Calculated properties

At the r2SCAN level, orthorhombic intermetallic W7Mo5 (Cmmm, no. 65) shows a reflectance (λ = 450 nm) of 55 %, a reflectance (λ = 550 nm) of 57 %, a reflectance (λ = 633 nm) of 58 % and a reflectance (λ = 650 nm) of 57 %. At the r2SCAN level, rhombohedral intermetallic Ba2LaMg9 (R-3m, no. 166) shows a reflectance (λ = 450 nm) of 59 %, a reflectance (λ = 550 nm) of 52 %, a reflectance (λ = 633 nm) of 62 % and a reflectance (λ = 650 nm) of 64 %. According to r2SCAN, trigonal intermetallic Mg6Ir2Cu (P-3m1, no. 164) has a reflectance (λ = 450 nm) of 55 %, a reflectance (λ = 550 nm) of 53 %, a reflectance (λ = 633 nm) of 54 % and a reflectance (λ = 650 nm) of 55 %. According to r2SCAN, tetragonal intermetallic ZrIrPdZn (I-4m2, no. 119) has a reflectance (λ = 450 nm) of 54 %, a reflectance (λ = 550 nm) of 50 %, a reflectance (λ = 633 nm) of 52 % and a reflectance (λ = 650 nm) of 52 %. According to r2SCAN, hexagonal lithium boride LiB (P6_3/mmc, no. 194) has a reflectance (λ = 450 nm) of 35 %, a reflectance (λ = 550 nm) of 37 %, a reflectance (λ = 633 nm) of 48 % and a reflectance (λ = 650 nm) of 50 %. At the r2SCAN level, tetragonal lanthanum platinum phosphide La2Pt4P3 (I-4m2, no. 119) shows a reflectance (λ = 450 nm) of 45 %, a reflectance (λ = 550 nm) of 39 %, a reflectance (λ = 633 nm) of 45 % and a reflectance (λ = 650 nm) of 47 %. According to r2SCAN, Mg13Ir (C2/m) has a reflectance (λ = 450 nm) of 77 %, a reflectance (λ = 550 nm) of 78 %, a reflectance (λ = 633 nm) of 77 % and a reflectance (λ = 650 nm) of 77 %. At the r2SCAN level, orthorhombic intermetallic BaCaPd2Al4 (Amm2, no. 38) shows a reflectance (λ = 450 nm) of 45 %, a reflectance (λ = 550 nm) of 43 %, a reflectance (λ = 633 nm) of 51 % and a reflectance (λ = 650 nm) of 54 %. According to r²SCAN+rVV10, rhombohedral intermetallic SrLaRh (R-3m, no. 166) has a reflectance (λ = 450 nm) of 46 %, a reflectance (λ = 550 nm) of 45 %, a reflectance (λ = 633 nm) of 44 % and a reflectance (λ = 650 nm) of 45 %. At the r2SCAN level, orthorhombic intermetallic FeCo5 (Cmmm, no. 65) shows a reflectance (λ = 450 nm) of 53 %, a reflectance (λ = 550 nm) of 51 %, a reflectance (λ = 633 nm) of 48 % and a reflectance (λ = 650 nm) of 49 %. According to r2SCAN, cubic intermetallic WNi4Pt (F-43m, no. 216) has a reflectance (λ = 450 nm) of 61 %, a reflectance (λ = 550 nm) of 69 %, a reflectance (λ = 633 nm) of 67 % and a reflectance (λ = 650 nm) of 67 %. At the r2SCAN level, tetragonal intermetallic TiZnGa2 (P4/mmm, no. 123) shows a reflectance (λ = 450 nm) of 54 %, a reflectance (λ = 550 nm) of 53 %, a reflectance (λ = 633 nm) of 50 % and a reflectance (λ = 650 nm) of 50 %.